First-principles data

Task: estimate the r2SCAN on HSE06 geometries result for the Vac_Si-Vac_Si associate in diamond cubic Si (charge +1, spin 1/2, about C2h symmetry, nucleus: Si with 4 Si at 2.35 to 2.37 Å, 5.91 Å from the atom with the most spin, mean of 4 alike) (remark: the ground state is unsure; not the lowest state that a search found).
Answer: spin-up minus spin-down electron count in the atom's Voronoi cell 0.010 electrons

Q: What does PBEsol on HSE06 geometries give for the Vac_Si-Mg_Si associate in 4H-SiC (4H polytype, charge +1, spin 3/2, on the quasi-cubic site of Si and the quasi-cubic site of Si, about C1 symmetry, nucleus: Si with 4 C at 1.86 to 1.88 Å, 1.86 Å from the atom with the most spin) (remark: a state with opposed spins is lower; the ground state is unsure)?
A: The spin-up minus spin-down electron count in the atom's Voronoi cell is 0.019 electrons.

Q: What does r2SCAN on HSE06 geometries give for the H_i-F_i associate in monoclinic HfO2 (P21/c) (charge -1, spin 1/2, about C1 symmetry, nucleus: Hf with 7 O at 2.04 to 2.25 Å, 5.67 Å from the atom with the most spin) (remark: this charge is never the stable one)?
A: The spin-up minus spin-down electron count in the atom's Voronoi cell is 0.009 electrons.